[rev-vdW-DF2] AlCl3 adsorbed on Al-terminated RuAl(100) precovered with 2.5 Me-amd per nm², 1.61 nm² cell, Me-amd: N,N'-dimethylacetamidinate (remark: the layer rearranges into a higher form than its reference, and a lower one may exist): nearest-neighbour Al_ads–Ru_surf distance = 2.46 Å, minimum Al-Al bond length between adsorbate and surface = 2.75 Å, nearest-neighbour Cl_ads–Al_surf distance = 2.42 Å, largest Al-Cl bond length inside the adsorbate = 2.33 Å